Simulation summary

La₂O₃ glass, La-site B, mean over sites, Fermi level at the valence band's top, against α-rhombohedral B and double hcp La by r2SCAN (remark: the same calculation in HSE06 failed its lab check; a learned potential made the glass) → formation energy for q = +1 2.32 eV, formation energy for q = 0 2.47 eV, formation energy for q = -1 5.70 eV
GeAsSe glass (atomic ratio Ge:As:Se = 14:20:66) by r2SCAN+rVV10 (remark: a learned potential made the glass; its conductivities tend to be high) → κ_min (Cahill-Pohl, 300 K) 0.24 W/m-K, Cahill–Pohl κ_min(T → ∞) 0.24 W/m-K, longitudinal speed of sound 2.05 km s⁻¹, transverse sound velocity v_t 1.09 km s⁻¹